Relaxed structures from a DFT study of the etch step *InF + F2(g) → *InF-F + F (on 1 As), where F is shared with In (F2 splitting its F-F bond; once the site has reacted with 1 F2) on bare InAs(110)

They can include metastable forms and reference structures, such as a clean host or a free molecule. Learned potentials proposed many of the starting structures, and made any amorphous part.

A slab (As30F4In30), relaxed in r2SCAN+rVV10 with the first 24 atoms held:
64
Lattice="12.9027 0 0 0 12.1648 0 0 0 25" pbc="T T F"
As 2.15 1.718 6.001
As 6.451 1.719 6
As 10.752 1.718 6.001
As 2.151 7.801 6
As 6.451 7.801 6
As 10.752 7.801 6
In 0 0.429 6.724
In 4.301 0.43 6.723
In 8.601 0.43 6.723
In 0 6.512 6.723
In 4.301 6.512 6.723
In 8.602 6.512 6.723
In 2.15 3.001 8.326
In 6.451 3 8.326
In 10.753 3.001 8.326
In 2.151 9.083 8.326
In 6.451 9.083 8.326
In 10.752 9.083 8.326
As 0 4.536 8.421
As 4.301 4.535 8.42
As 8.602 4.535 8.42
As 0 10.617 8.421
As 4.301 10.618 8.421
As 8.602 10.618 8.421
As 6.443 1.505 10.512
As 10.761 1.546 10.566
As 2.146 1.552 10.567
In 0.004 6.064 10.572
In 4.293 6.082 10.575
In 8.603 6.085 10.567
As 2.141 7.631 10.559
As 6.449 7.637 10.573
As 10.763 7.623 10.555
In 4.27 12.148 10.574
In 0.006 12.152 10.576
In 8.621 12.161 10.555
In 6.426 3.07 12.628
As 0.024 4.514 12.71
As 8.608 4.533 12.714
As 4.276 4.568 12.75
As 0.013 10.625 12.732
As 4.298 10.65 12.717
As 8.607 10.581 12.674
In 2.174 2.956 12.829
In 10.764 3.008 12.792
In 2.173 9.075 12.798
In 6.414 9.076 12.829
In 10.777 9.062 12.794
In 8.827 0.329 14.399
In 0.013 0.432 14.444
In 0.01 6.506 14.391
In 8.588 6.519 14.407
In 4.304 6.552 14.475
As 6.397 1.353 14.676
In 3.981 0.04 14.817
As 2.126 7.824 15.136
As 10.756 7.786 15.115
As 2.094 1.782 15.195
As 10.793 1.771 15.171
As 6.472 7.827 15.16
F 6.543 2.528 15.999
F 4.244 10.984 16.368
F 4.272 8.984 17.427
F 4.294 7.698 18.042

A slab (As30F4In30), relaxed in r2SCAN+rVV10 with the first 24 atoms held:
64
Lattice="12.9027 0 0 0 12.1648 0 0 0 25" pbc="T T F"
As 2.15 1.718 6.001
As 6.451 1.719 6
As 10.752 1.718 6.001
As 2.151 7.801 6
As 6.451 7.801 6
As 10.752 7.801 6
In 0 0.429 6.724
In 4.301 0.43 6.723
In 8.601 0.43 6.723
In 0 6.512 6.723
In 4.301 6.512 6.723
In 8.602 6.512 6.723
In 2.15 3.001 8.326
In 6.451 3 8.326
In 10.753 3.001 8.326
In 2.151 9.083 8.326
In 6.451 9.083 8.326
In 10.752 9.083 8.326
As 0 4.536 8.421
As 4.301 4.535 8.42
As 8.602 4.535 8.42
As 0 10.617 8.421
As 4.301 10.618 8.421
As 8.602 10.618 8.421
As 6.447 1.506 10.511
As 10.761 1.548 10.569
As 2.143 1.553 10.566
In 0.004 6.064 10.573
In 4.292 6.084 10.571
In 8.601 6.083 10.57
As 2.141 7.633 10.563
As 6.449 7.638 10.576
As 10.762 7.621 10.555
In 0.005 12.151 10.577
In 4.271 12.155 10.565
In 8.623 12.16 10.556
In 6.429 3.061 12.634
As 0.023 4.521 12.716
As 8.604 4.536 12.721
As 4.275 4.556 12.736
As 0.013 10.625 12.735
As 8.609 10.578 12.674
As 4.301 10.66 12.702
In 2.166 2.952 12.832
In 10.762 3.013 12.797
In 2.182 9.084 12.801
In 6.409 9.083 12.83
In 10.779 9.059 12.793
In 8.826 0.326 14.4
In 0.01 0.433 14.445
In 0.017 6.512 14.402
In 8.583 6.524 14.416
In 4.304 6.539 14.451
As 6.394 1.345 14.684
In 3.976 0.037 14.813
As 2.144 7.826 15.14
As 10.756 7.788 15.117
As 2.094 1.778 15.199
As 10.79 1.771 15.172
As 6.456 7.828 15.161
F 6.544 2.522 16.002
F 4.199 10.813 16.24
F 4.567 0.388 17.589
F 4.754 1.594 18.352

A slab (As30F4In30), relaxed in r2SCAN+rVV10 with the first 24 atoms held:
64
Lattice="12.9027 0 0 0 12.1648 0 0 0 25" pbc="T T F"
As 2.15 1.718 6.001
As 6.451 1.719 6
As 10.752 1.718 6.001
As 2.151 7.801 6
As 6.451 7.801 6
As 10.752 7.801 6
In 0 0.429 6.724
In 4.301 0.43 6.723
In 8.601 0.43 6.723
In 0 6.512 6.723
In 4.301 6.512 6.723
In 8.602 6.512 6.723
In 2.15 3.001 8.326
In 6.451 3 8.326
In 10.753 3.001 8.326
In 2.151 9.083 8.326
In 6.451 9.083 8.326
In 10.752 9.083 8.326
As 0 4.536 8.421
As 4.301 4.535 8.42
As 8.602 4.535 8.42
As 0 10.617 8.421
As 4.301 10.618 8.421
As 8.602 10.618 8.421
As 2.141 1.515 10.525
As 6.454 1.503 10.517
As 10.756 1.555 10.572
In 4.291 6.097 10.568
In 8.611 6.072 10.572
In 12.898 6.062 10.582
As 2.135 7.634 10.57
As 6.461 7.63 10.568
As 10.756 7.62 10.553
In 4.291 12.145 10.578
In 8.631 12.149 10.572
In 12.88 12.145 10.574
In 6.439 3.111 12.597
In 2.15 3.049 12.663
As 8.638 4.529 12.719
As 4.294 10.614 12.701
As 8.622 10.575 12.695
As 0.004 10.65 12.706
In 10.777 2.952 12.838
As 12.892 4.547 12.76
As 4.281 4.586 12.75
In 2.13 9.076 12.822
In 6.429 9.059 12.825
In 10.808 9.052 12.796
In 8.847 0.304 14.449
In 8.603 6.518 14.416
In 0.012 6.549 14.466
In 4.288 6.572 14.477
As 2.053 1.369 14.74
As 6.449 1.41 14.659
In 12.613 0.015 14.833
In 4.247 12.058 14.889
As 10.742 7.819 15.141
As 10.751 1.802 15.237
As 6.47 7.819 15.16
As 2.143 7.862 15.181
F 6.565 2.546 16.01
F 2.081 2.528 16.08
F 12.651 10.78 16.231
F 4.498 10.861 16.425

A slab (As30F4In30), relaxed in r2SCAN+rVV10 with the first 24 atoms held:
64
Lattice="12.9027 0 0 0 12.1648 0 0 0 25" pbc="T T F"
As 2.15 1.718 6.001
As 6.451 1.719 6
As 10.752 1.718 6.001
As 2.151 7.801 6
As 6.451 7.801 6
As 10.752 7.801 6
In 0 0.429 6.724
In 4.301 0.43 6.723
In 8.601 0.43 6.723
In 0 6.512 6.723
In 4.301 6.512 6.723
In 8.602 6.512 6.723
In 2.15 3.001 8.326
In 6.451 3 8.326
In 10.753 3.001 8.326
In 2.151 9.083 8.326
In 6.451 9.083 8.326
In 10.752 9.083 8.326
As 0 4.536 8.421
As 4.301 4.535 8.42
As 8.602 4.535 8.42
As 0 10.617 8.421
As 4.301 10.618 8.421
As 8.602 10.618 8.421
As 6.453 1.475 10.488
In 4.341 6.122 10.532
In 12.882 6.087 10.549
As 2.149 7.611 10.55
In 12.869 0.007 10.556
As 2.14 1.538 10.552
As 10.725 1.55 10.568
In 8.601 6.058 10.593
As 10.74 7.633 10.57
As 6.477 7.675 10.606
In 4.271 12.135 10.604
In 8.615 12.118 10.583
As 0.032 4.461 12.631
As 4.371 4.489 12.605
In 6.507 2.928 12.671
As 8.647 4.49 12.738
In 2.139 9.233 12.656
As 12.86 10.689 12.701
In 2.229 2.937 12.806
In 10.753 9.108 12.788
As 8.582 10.625 12.765
As 4.276 10.746 12.834
In 10.797 2.907 12.865
In 6.377 9.14 12.863
In 4.61 6.323 14.391
In 12.618 6.328 14.372
In 8.575 6.485 14.412
In 8.744 0.436 14.49
In 0.192 0.324 14.635
As 2.16 7.385 14.647
As 6.295 1.36 14.808
In 3.542 12.022 15.1
As 10.872 1.676 15.225
As 2.12 2.021 15.215
As 6.491 7.842 15.216
As 10.702 7.826 15.154
F 1.595 11.025 15.446
F 6.58 2.705 15.954
F 2.183 8.288 16.148
F 4.579 10.948 16.381

A slab (As30F4In30), relaxed in r2SCAN+rVV10 with the first 24 atoms held:
64
Lattice="12.9027 0 0 0 12.1648 0 0 0 25" pbc="T T F"
As 2.15 1.718 6.001
As 6.451 1.719 6
As 10.752 1.718 6.001
As 2.151 7.801 6
As 6.451 7.801 6
As 10.752 7.801 6
In 0 0.429 6.724
In 4.301 0.43 6.723
In 8.601 0.43 6.723
In 0 6.512 6.723
In 4.301 6.512 6.723
In 8.602 6.512 6.723
In 2.15 3.001 8.326
In 6.451 3 8.326
In 10.753 3.001 8.326
In 2.151 9.083 8.326
In 6.451 9.083 8.326
In 10.752 9.083 8.326
As 0 4.536 8.421
As 4.301 4.535 8.42
As 8.602 4.535 8.42
As 0 10.617 8.421
As 4.301 10.618 8.421
As 8.602 10.618 8.421
As 2.131 1.525 10.533
As 6.439 1.491 10.512
In 4.296 6.121 10.532
As 10.757 1.544 10.568
In 8.622 6.072 10.57
In 12.898 6.072 10.57
As 2.137 7.641 10.574
As 6.465 7.638 10.563
As 10.756 7.635 10.571
In 4.261 12.131 10.609
In 8.62 12.145 10.579
In 12.882 12.14 10.569
As 4.346 4.512 12.62
In 6.466 2.926 12.722
As 8.659 4.427 12.665
As 0.043 4.52 12.699
In 6.37 9.224 12.7
As 12.897 10.669 12.722
In 2.203 2.95 12.756
In 2.144 9.125 12.799
In 10.774 9.111 12.79
As 8.603 10.634 12.755
As 4.235 10.746 12.845
In 10.848 2.906 12.861
In 3.992 6.33 14.413
In 8.905 6.336 14.373
In 0.039 6.486 14.403
In 8.737 0.434 14.492
In 0.173 0.332 14.641
As 6.461 7.385 14.672
As 6.282 1.338 14.845
In 3.516 12.043 15.122
As 10.858 1.685 15.227
As 2.103 2.043 15.173
As 10.823 7.83 15.156
As 2.11 7.863 15.193
F 1.548 11.071 15.542
F 6.589 2.654 16.015
F 6.562 8.411 16.097
F 4.49 10.95 16.429
